DFT results

the aqueous cleavage of the Si-Br bond of Si(SiH3)3-Br (a cluster model of silicon after a halogen's etch) by HF2⁻, 3 further explicit waters, etchant at 1 mol/L, associative path
functional: ωB97M-V/SMD//B3LYP-D4
remark: this method missed its lab check; no saddle was found, so a constrained structure stands in for it
electronic energy of the first transition state relative to the separated reactants (Si-F forms): -27.5 kJ/mol
electronic energy of the second transition state relative to the separated reactants (Si-Br breaks): -21.3 kJ/mol

the aqueous cleavage of the Si-O bond of SiF3-OSi(OH)3 (a cluster model of SiO2) by water (helped by H2PO4⁻), 3 further explicit waters, etchant at 1 mol/L, associative path
functional: ωB97M-V/SMD//B3LYP-D4
remark: this method missed its lab check; the vibrations don't confirm a saddle
electronic energy of the first transition state relative to the separated reactants (Si-O forms): -56.0 kJ/mol

the aqueous cleavage of the Si-N bond of SiF3-NH2 (a cluster model of silicon nitride) by HF2⁻, 3 further explicit waters, etchant at 1 mol/L, associative path
functional: ωB97M-V/SMD//B3LYP-D4
remark: this method missed its lab check; no saddle was found, so a constrained structure stands in for it
electronic energy of the first transition state relative to the separated reactants (Si-F forms): -25.2 kJ/mol

the aqueous cleavage of the Si-C bond of SiF3-CH2SiH3 (a cluster model of SiC or SiCO) by OH⁻, 3 further explicit waters, etchant at 1 mol/L, associative path
functional: ωB97M-V/SMD//B3LYP-D4
remark: this method missed its lab check; no saddle was found, so a constrained structure stands in for it
electronic energy of the first transition state relative to the separated reactants (Si-O forms and H transfer): -21.0 kJ/mol

the aqueous cleavage of the Ge-Si bond of GeH(SiH3)(OH)-SiH3 (a cluster model of SiGe) by F⁻, 3 further explicit waters, etchant at 1 mol/L, direct path with no adduct
functional: ωB97M-V/SMD//B3LYP-D4
remark: this method missed its lab check; no saddle was found, so a constrained structure stands in for it
electronic energy of the first transition state relative to the separated reactants (Ge-F forms and Ge-Si breaks): 74.1 kJ/mol

aqueous reaction in which the HO2⁻ anion oxidizes the germanium–silicon bond of the SiGe model cluster Ge(SiH3)(OH)2-SiH3, 3 further explicit waters, etchant at 1 mol/L, multistep oxidation
functional: ωB97M-V/SMD//B3LYP-D4
remark: this method missed its lab check; no saddle was found, so a constrained structure stands in for it
electronic energy of the first transition state relative to the separated reactants (Ge-O forms): -40.1 kJ/mol

Si–Cl bond cleavage in SiH3-Cl by HF2⁻ in aqueous solution, 3 further explicit waters, etchant at 1 mol/L, associative path
functional: ωB97M-V/SMD//B3LYP-D4
remark: this method missed its lab check; no saddle was found, so a constrained structure stands in for it
electronic energy of the first transition state relative to the separated reactants (Si-F forms): -17.5 kJ/mol
electronic energy of the second transition state relative to the separated reactants (Si-Cl breaks): -51.0 kJ/mol

breaking of the Si-Ge bond in a cluster model of SiGe, SiH2F-GeH3, on reaction with HF2⁻ in the aqueous phase, 3 further explicit waters, etchant at 1 mol/L, associative path
functional: ωB97M-V/SMD//B3LYP-D4
remark: this method missed its lab check; no saddle was found, so a constrained structure stands in for it
electronic energy of the first transition state relative to the separated reactants (Si-F forms): -20.0 kJ/mol

aqueous oxidation of the Si-C bond of SiF3-CH3 (a cluster model of a low-k organosilicate) by HO2⁻, 3 further explicit waters, etchant at 1 mol/L, multistep oxidation
functional: ωB97M-V/SMD//B3LYP-D4
remark: this method missed its lab check; no saddle was found, so a constrained structure stands in for it; a structure keeps a stray imaginary mode
electronic energy of the first transition state relative to the separated reactants (Si-O forms): -19.3 kJ/mol

the aqueous cleavage of the Si-H bond of SiH(GeH3)F-H (a cluster model of SiGe) by OH⁻, 3 further explicit waters, etchant at 1 mol/L, associative path
functional: ωB97M-V/SMD//B3LYP-D4
remark: this method missed its lab check; no saddle was found, so a constrained structure stands in for it
electronic energy of the first transition state relative to the separated reactants (Si-O forms and H transfer): -23.9 kJ/mol
electronic energy of the second transition state relative to the separated reactants (Si-H breaks): -27.1 kJ/mol

the aqueous oxidation of the Ga-P bond of Ga(OH)2(H2O)-PH2 (a cluster model of GaP) by H2O2, 3 further explicit waters, etchant at 1 mol/L, multistep oxidation
functional: ωB97M-V/SMD//B3LYP-D4
remark: this method missed its lab check; probably too high, as this functional overestimates saddles with a long O-O bond; includes the metal's uptake of water; the metal may hold too few waters
electronic energy of the first transition state relative to the separated reactants (P-O forms, O-O breaks and 2 H transfers): 53.6 kJ/mol

the aqueous cleavage of the Ge-H bond of Ge(GeH3)2F-H (a cluster model of germanium) by water, 3 further explicit waters, in pure water, associative path
functional: ωB97M-V/SMD//B3LYP-D4
remark: this method missed its lab check; no saddle was found, so a constrained structure stands in for it
electronic energy of the first transition state relative to the separated reactants (Ge-O forms): -20.3 kJ/mol

Si(OSiH3)3–OSiH3 + H3O⁺(aq) (Si–O acid hydrolysis, SiO2 cluster model), 3 further explicit waters, etchant at 1 mol/L, associative path
functional: ωB97M-V/SMD//B3LYP-D4
remark: this method missed its lab check; the vibrations don't confirm a saddle; probably too high, as the hydronium must stay beside the bond
electronic energy of the first transition state relative to the separated reactants (Si-O forms): 16.5 kJ/mol